Simulation summary

Calculations on phosphorus substituted on an Mo site at the coincidence interface of tetragonal MoSi₂(110) with TiN(001) (solute coverage 1 atom per 1.06 nm², 6:12 coincidence cell, 1.7° rotation, TiN strained 2.7% and -3.8%) with PBEsol (remark: the same calculation in r2SCAN missed its lab check; an idealized interface, with no sites tried inside the TiN) yield a free-surface minus interface segregation energy per solute atom (Rice-Wang, negative = embrittling), with the solute on the MoSi₂ fracture surface of -1.53 eV.
Calculations on substitutional Sn on the Si sublattice at the (211) twin boundary in C11b WSi₂ (0.85 nm² per solute atom) with r2SCAN (remark: not checked against measurements) yield a Rice-Wang change in work of separation per solute atom, solute left in its as-cleaved position (negative if embrittling) of -0.50 eV, a change in ideal work of separation per area, solute remaining where cleavage leaves it of -0.09 J m-2 and an as-cleaved fracture-surface segregation energy relative to substitutional solute in bulk WSi₂ (negative = attractive) of -1.65 eV.
With r2SCAN, we obtain for NiAl(110)/SiO₂(0001) coincidence interface (α-quartz, O-terminated), Co on Al site (solute coverage 1 atom per 1.74 nm², 15:8 coincidence cell, 30° rotation, SiO₂ strained 2.9% and 0.8%) (remark: this method missed its lab check; an idealized interface, with no sites tried inside the SiO2; the partner has distorted; the conductor would break within itself first; the fracture surfaces are metastable; the bare oxygen-rich face may have a lower form) a free-surface minus interface segregation energy per solute atom (Rice-Wang, negative = embrittling), with the solute on the NiAl fracture surface of -0.39 eV and a change in work of separation per unit area, solute on the NiAl fracture surface of -0.04 J m-2.
With RPBE, we obtain for W replacing Si at the Σ11 (113)[11̄0] STGB in fluorite-structure NiSi₂ (0.72 nm² per solute atom) (remark: not checked against measurements; the cut leaves faces that lie above the crystal's plain ones) a change in Griffith work of interfacial separation per solute atom (Rice-Wang, negative if embrittling), solute at the energetically preferred site on either fracture surface of 0.98 eV.
Calculations on interstitial O at the Σ9 (221)[1-10] symmetric tilt grain boundary in fluorite CoSi2 (1.27 nm² per solute atom) with PBEsol (remark: not checked against measurements) yield a change in Griffith work of interfacial separation per solute atom (Rice-Wang, negative if embrittling), solute at the energetically preferred site on either fracture surface of -1.62 eV.
With r2SCAN+rVV10, we obtain for Co-site Ta at the Si-terminated CoSi₂(111)–BLG coincidence interface (one solute atom per 1.10 nm², matched at 3:7 surface cells, rotated by 10.9°, graphene strained by 0.1% and 0.1%) (remark: the same calculation in r2SCAN missed its lab check; an idealized interface, with no sites tried inside the graphene; a lower, rearranged form isn't counted) a free-surface minus interface segregation energy per solute atom (Rice-Wang, negative = embrittling), with the solute on the CoSi₂ fracture surface of -0.03 eV and a change in work of separation per unit area, solute on the CoSi₂ fracture surface of 0.00 J m-2.
Calculations on interstitial F at the coincidence interface of Al3Sc(111) with Si-terminated 3C-SiC(111) (one solute atom per 1.16 nm², matched at 4:13 surface cells, rotated by 13.9°, SiC strained by 4.1% and 4.1%) with RPBE (remark: the same calculation in r2SCAN missed its lab check; an idealized interface, with no sites tried inside the SiC; the conductor would break within itself first) yield a free-surface minus interface segregation energy per solute atom (Rice-Wang, negative = embrittling), with the solute on the Al₃Sc fracture surface of -1.58 eV.
Calculations on Mo at the coincidence interface of Ru(0001) with N-terminated wurtzite AlN(000-1) (one solute atom per 0.76 nm², matched at 4:3 surface cells, rotated by 30°, AlN strained by 0.5% and 0.5%) with RPBE (remark: the same calculation in r2SCAN missed its lab check; an idealized interface, with no sites tried inside the AlN; includes a transfer of charge that parted faces wouldn't have) yield a free-surface minus interface segregation energy per solute atom (Rice-Wang, negative = embrittling), with the solute on the AlN fracture surface of -1.36 eV.
With RPBE+D4, we obtain for interfacial P in the Ru(0001)/two-layer graphene coincidence supercell (one solute atom per 0.82 nm², matched at 13:16 surface cells, rotated by 13.9°, graphene strained by -1% and -1%) (remark: the same calculation in r2SCAN missed its lab check; an idealized interface, with no sites tried inside the graphene; its dispersion energy is unsure; its electronic state is unsure) a Rice-Wang change in work of separation per solute atom, solute on the Ru fracture surface (negative if embrittling) of -0.22 eV.
Calculations on Ar segregated to the Σ3(110) twist grain boundary of bcc Mo (0.84 nm² per solute atom) with RPBE (remark: only its sign in r2SCAN was checked against measurements) yield a change in Griffith work of interfacial separation per solute atom (Rice-Wang, negative if embrittling), solute at the energetically preferred site on either fracture surface of -7.93 eV.
Calculations on P at the Σ19(331)[11̄0] STGB in fcc Cu (1.11 nm² per solute atom) with RPBE (remark: only its sign in r2SCAN was checked against measurements) yield a change in Griffith work of interfacial separation per solute atom (Rice-Wang, negative if embrittling), solute at the energetically preferred site on either fracture surface of -0.72 eV.
Calculations on Ir (fcc) sigma-3 (112)[11̄0] symmetric tilt grain boundary containing Nb (0.72 nm² per solute atom) with RPBE (remark: only its sign in r2SCAN was checked against measurements) yield a change in Griffith work of interfacial separation per solute atom (Rice-Wang, negative if embrittling), solute at the energetically preferred site on either fracture surface of -0.35 eV.